the reaction Ru(C6H6)(chd)* → Ru(chd)* + C6H6* on Ru(0001) precovered with 7.5 H per nm² (1.59 nm² cell, chd: 1,3-cyclohexadiene) was studied in harmonic transition-state theory on r2SCAN+rVV10//rev-vdW-DF2 (remark: the same calculation in rev-vdW-DF2 missed its lab check on clean surfaces' barriers; the path may rise further; only an estimate, as no saddle converged; may be too fast, as any rise to the separated fragments isn't counted), where its log10(k1/s⁻¹), forward step, T = 200 °C equals 2.3, its log10(k1/s⁻¹), forward step, T = 300 °C equals 4.0 and its log10(k1/s⁻¹), forward step, T = 400 °C equals 5.3.

the reaction Al(N(CH3)2)(CH3)2* → Al(CH3)2* + N(CH3)2* on Mo(110) was studied in harmonic transition-state theory on r2SCAN+rVV10//rev-vdW-DF2 (remark: the same calculation in rev-vdW-DF2 missed its lab check on barriers), where its log10(k1/s⁻¹), forward step, T = 200 °C equals 7.8, its log10(k1/s⁻¹), forward step, T = 300 °C equals 8.6, its log10(k1/s⁻¹), forward step, T = 400 °C equals 9.2, its log10 kb (s⁻¹ per site, unit coverages) at 300 °C equals 7.4 and its log10 of the reactive sticking probability at 300 °C equals 0.0.

Within harmonic transition-state theory on rev-vdW-DF2, cyclo[BBB]* ring opening to BBB* over Rh(111) (remark: this method missed its lab check on barriers; the saddle has no imaginary mode on a rigid slab) is found to have a log10(k1/s⁻¹), forward step, T = 200 °C of 12.8, a log10(k1/s⁻¹), forward step, T = 300 °C of 12.8, a log10(k1/s⁻¹), forward step, T = 400 °C of 12.8 and a log10 of the reverse rate coefficient in s⁻¹ at 300 °C of 4.9.

Within harmonic transition-state theory on optB88-vdW//rev-vdW-DF2, SiH2(ads) → SiH(ads) + H(ads) on NiSi(111) with mixed Ni/Si termination (remark: the same calculation in rev-vdW-DF2 missed its lab check on barriers; the saddle has no imaginary mode on a rigid slab; the surface itself rearranges) is found to have a log10(k1/s⁻¹), forward step, T = 200 °C of 8.3, a log10(k1/s⁻¹), forward step, T = 300 °C of 9.0, a log10(k1/s⁻¹), forward step, T = 400 °C of 9.5 and a log10 kb (s⁻¹ per site, unit coverages) at 300 °C of 2.1.

Within harmonic transition-state theory on r2SCAN+rVV10//rev-vdW-DF2, the reaction Ti(N(CH3)2)(Cp)* → Ti(N(CH3)2)* + (Cp)* on Si-terminated TiSi(210) (axes b < c < a) (remark: the same calculation in rev-vdW-DF2 missed its lab check on barriers) is found to have a log10(k1/s⁻¹), forward step, T = 200 °C of -10.2, a log10(k1/s⁻¹), forward step, T = 300 °C of -6.0, a log10(k1/s⁻¹), forward step, T = 400 °C of -3.1 and a log10 kb (s⁻¹ per site, unit coverages) at 300 °C of 6.1.

the reaction Al(CH3CH(CH2)CH3)2(CH2CHCH2)* → Al(CH3CH(CH2)CH3)2* + CH2CHCH2* on Al/Ni-terminated NiAl(110) was studied in harmonic transition-state theory on rev-vdW-DF2 (remark: this method missed its lab check on barriers), where its log10(k1/s⁻¹), forward step, T = 200 °C equals 11.0, its log10(k1/s⁻¹), forward step, T = 300 °C equals 11.3, its log10(k1/s⁻¹), forward step, T = 400 °C equals 11.4, its log10 kb (s⁻¹ per site, unit coverages) at 300 °C equals 7.6 and its log10 of the reactive sticking probability at 300 °C equals 0.0.

the dissociation step SiF3N(CH3)2(a) → N(CH3)2(a) + SiF3(a) on the Si-terminated C49-TiSi2(021) slab (bulk cell with a < c < b) was studied in harmonic transition-state theory on rev-vdW-DF2 (remark: this method missed its lab check on barriers; DFT didn't follow the whole path), where its log10(k1/s⁻¹), forward step, T = 200 °C equals 3.6, its log10(k1/s⁻¹), forward step, T = 300 °C equals 4.8, its log10(k1/s⁻¹), forward step, T = 400 °C equals 5.6, its log10 kb (s⁻¹ per site, unit coverages) at 300 °C equals -0.6 and its log10 of the reactive sticking probability at 300 °C equals -8.2.

the reaction Co(acac)* + H* → Co* + Hacac* on Si-terminated CoSi2(111) (Hacac: acetylacetone (enol), acac: acetylacetonate) was studied in harmonic transition-state theory on optB88-vdW//rev-vdW-DF2 (remark: the same calculation in rev-vdW-DF2 missed its lab check on barriers), where its log10(kf/s⁻¹) at 200 °C, per site at unit coverages equals 3.9, its log10(kf/s⁻¹) at 300 °C, per site at unit coverages equals 5.8, its log10(kf/s⁻¹) at 400 °C, per site at unit coverages equals 7.1 and its log10 kb (s⁻¹ per site, unit coverages) at 300 °C equals 10.6.

Within harmonic transition-state theory on rev-vdW-DF2, the reaction CoCp(CO)2* → CoCp(CO)* + CO* on Co(0001) (remark: this method missed its lab check on barriers) is found to have a log10(k1/s⁻¹), forward step, T = 200 °C of 11.4, a log10(k1/s⁻¹), forward step, T = 300 °C of 11.7, a log10(k1/s⁻¹), forward step, T = 400 °C of 11.9, a log10 kb (s⁻¹ per site, unit coverages) at 300 °C of 7.8 and a log10 of the reactive sticking probability at 300 °C of 0.0.

Within harmonic transition-state theory on optB88-vdW//rev-vdW-DF2, CH3C(CH3)O* → CH3CCH3* + O* on the Al-terminated Al3Ti(110) surface (remark: the same calculation in rev-vdW-DF2 missed its lab check on barriers) is found to have a log10(k1/s⁻¹), forward step, T = 200 °C of 12.1, a log10(k1/s⁻¹), forward step, T = 300 °C of 12.3, a log10(k1/s⁻¹), forward step, T = 400 °C of 12.5, a log10 kb (s⁻¹ per site, unit coverages) at 300 °C of 0.8 and a log10 of the reactive sticking probability at 300 °C of 0.0.

Within harmonic transition-state theory on optB88-vdW//rev-vdW-DF2, the reaction Ru(dmbd)* → Ru(CH3C(CH2)C(CH2)CH2)* + H* on Al-terminated RuAl(100) (dmbd: 2,3-dimethylbutadiene) (remark: the same calculation in rev-vdW-DF2 missed its lab check on barriers; the barrier may be too low, as DFT didn't follow the whole path) is found to have a log10(k1/s⁻¹), forward step, T = 200 °C of 3.5, a log10(k1/s⁻¹), forward step, T = 300 °C of 5.1, a log10(k1/s⁻¹), forward step, T = 400 °C of 6.2 and a log10 kb (s⁻¹ per site, unit coverages) at 300 °C of 7.0.

CH2CH* → C2H2* + H* on the Si-terminated NiSi2(111) surface was studied in harmonic transition-state theory on RPBE//rev-vdW-DF2, where its log10(k1/s⁻¹), forward step, T = 200 °C equals -3.5, its log10(k1/s⁻¹), forward step, T = 300 °C equals -0.8, its log10(k1/s⁻¹), forward step, T = 400 °C equals 1.0 and its log10 kb (s⁻¹ per site, unit coverages) at 300 °C equals 5.0.

Within harmonic transition-state theory on rev-vdW-DF2, Ir(CH2CHCH2)(CH2CHCH)(ads) → Ir(CH2CHCH2)(ads) + CH2CHCH(ads) on Ir(211) (remark: this method missed its lab check on barriers) is found to have a log10(k1/s⁻¹), forward step, T = 200 °C of 8.0, a log10(k1/s⁻¹), forward step, T = 300 °C of 8.9, a log10(k1/s⁻¹), forward step, T = 400 °C of 9.5 and a log10 kb (s⁻¹ per site, unit coverages) at 300 °C of 5.6.

Ta(C2H5)I4* → Ta(C2H4)I4* + H* on the Al-terminated Al3Ta(110) surface was studied in harmonic transition-state theory on r2SCAN+rVV10//rev-vdW-DF2 (remark: the same calculation in rev-vdW-DF2 missed its lab check on barriers), where its log10(k1/s⁻¹), forward step, T = 200 °C equals -0.7, its log10(k1/s⁻¹), forward step, T = 300 °C equals 1.6 and its log10(k1/s⁻¹), forward step, T = 400 °C equals 3.2.

TiCl4* + H* → TiCl3* + HCl* over the Al-terminated γ-TiAl (110) surface was studied in harmonic transition-state theory on rev-vdW-DF2 (remark: this method missed its lab check on barriers), where its log10(kf/s⁻¹) at 200 °C, per site at unit coverages equals -9.2, its log10(kf/s⁻¹) at 300 °C, per site at unit coverages equals -5.0, its log10(kf/s⁻¹) at 400 °C, per site at unit coverages equals -2.1 and its log10 kb (s⁻¹ per site, unit coverages) at 300 °C equals 11.1.

Within harmonic transition-state theory on r2SCAN+rVV10//rev-vdW-DF2, H loss from adsorbed MoO2(NH3)Br to give MoO2(NH2)Br* and H* on β-Mo2N(001) with Mo/N termination (remark: the same calculation in rev-vdW-DF2 missed its lab check on barriers) is found to have a log10(k1/s⁻¹), forward step, T = 200 °C of 7.9, a log10(k1/s⁻¹), forward step, T = 300 °C of 8.7, a log10(k1/s⁻¹), forward step, T = 400 °C of 9.2 and a log10 kb (s⁻¹ per site, unit coverages) at 300 °C of -2.0.

the reaction Mo(CH3NCH2)(N(CH3)2)3* → Mo(N(CH3)2)3* + CH3NCH2* on Si-terminated tetragonal MoSi2(112) was studied in harmonic transition-state theory on r2SCAN+rVV10//rev-vdW-DF2 (remark: the same calculation in rev-vdW-DF2 missed its lab check on barriers; the saddle has no imaginary mode on a rigid slab; the surface itself rearranges), where its log10(k1/s⁻¹), forward step, T = 200 °C equals 6.6, its log10(k1/s⁻¹), forward step, T = 300 °C equals 7.6, its log10(k1/s⁻¹), forward step, T = 400 °C equals 8.3 and its log10 kb (s⁻¹ per site, unit coverages) at 300 °C equals -10.1.

the reaction Ru(OH)* → Ru* + OH* on Ru/Si-terminated CsCl-type RuSi(110) was studied in harmonic transition-state theory on RPBE//rev-vdW-DF2 (remark: the surface itself rearranges), where its log10(k1/s⁻¹), forward step, T = 200 °C equals 3.7, its log10(k1/s⁻¹), forward step, T = 300 °C equals 5.2, its log10(k1/s⁻¹), forward step, T = 400 °C equals 6.3 and its log10 kb (s⁻¹ per site, unit coverages) at 300 °C equals 8.4.

the reaction Ni(CH2CHCH2)(Cp)* → Ni(CH2CHCH2)* + (Cp)* on Ni-terminated δ-Ni2Si(100) (axes b < a < c) was studied in harmonic transition-state theory on optB88-vdW//rev-vdW-DF2 (remark: the same calculation in rev-vdW-DF2 missed its lab check on barriers; the saddle has no imaginary mode on a rigid slab), where its log10(k1/s⁻¹), forward step, T = 200 °C equals 10.8, its log10(k1/s⁻¹), forward step, T = 300 °C equals 11.2, its log10(k1/s⁻¹), forward step, T = 400 °C equals 11.6, its log10 kb (s⁻¹ per site, unit coverages) at 300 °C equals 9.3 and its log10 of the reactive sticking probability at 300 °C equals 0.0.

Within harmonic transition-state theory on RPBE//rev-vdW-DF2, the elementary step *HI + *O → *OH + *I on the Si-terminated (011) surface of PtSi (lattice parameters b < a < c) (remark: the surface itself rearranges) is found to have a log10(kf/s⁻¹) at 200 °C, per site at unit coverages of 10.9, a log10(kf/s⁻¹) at 300 °C, per site at unit coverages of 11.0, a log10(kf/s⁻¹) at 400 °C, per site at unit coverages of 11.0 and a log10 kb (s⁻¹ per site, unit coverages) at 300 °C of -9.5.